## Mo2C (Pbcn), interstitial B, most stable site, B next to 6 Mo and 2 C
DFT-r2SCAN results
nearest B–Mo separation: 2.15 angstrom
nearest B–C separation: 2.48 angstrom
shortest distance from B to any Mo site of the undistorted host lattice: 2.07 angstrom